Computed values

## AuCdGa<sub>2</sub> (space group Cmcm)
r2SCAN results
energy of formation: -0.11 eV/atom